First-principles data

formula, symmetry, functional, formation enthalpy [eV atom⁻¹]
tetragonal CaPaO₂N, #140, r²SCAN, -2.91
orthorhombic LiHgCl₃, #36, r²SCAN+rVV10, -1.31
monoclinic ZnCoTe₃O₈, #5, r²SCAN+U, -1.31
La2Zn2Si3, Cmcm, r²SCAN, -0.57
orthorhombic barium zirconium selenide, #62, r²SCAN+rVV10, -1.94
orthorhombic VMoB₄, #71, r²SCAN, -0.52
YNiIn5, P4/mmm, r²SCAN, -0.39
monoclinic Cr₄As₃, #8, r²SCAN, -0.31
tetragonal NaCaRh₄Ge₄, #123, r²SCAN, -0.70
orthorhombic CaCr₂S₄, #74, r²SCAN, -1.40
monoclinic Y₃Si₂O₆Cl₅, #12, r²SCAN, -3.08
HfCu6Zn5, Cmmm, r²SCAN, -0.09
orthorhombic YRhIr, #74, r²SCAN, -0.83
orthorhombic BaCa₄, #71, r²SCAN, 0.02
monoclinic Ca₃Ga₂Cl₈, #12, r²SCAN+rVV10, -2.13
triclinic Sr₄ZnGa, #2, r²SCAN, -0.20
monoclinic Si₂Te₃S, #8, r²SCAN+rVV10, -0.20
triclinic C₁₆H₈F₄I₂N₄, #2, r²SCAN+rVV10, -0.11
Ba4NpZr3O12, Im-3m, r²SCAN, -3.53
tetragonal Pt₂AuB₂, #139, r²SCAN, -0.16
triclinic C₁₄H₁₁NO₂, #2, r²SCAN+rVV10, -0.16
tetragonal PdIn₄, #139, r²SCAN, -0.27
cubic TaNb₆Bi, #200, r²SCAN, -0.05
orthorhombic Na₃MoBr₈, #21, r²SCAN+U+rVV10, -1.07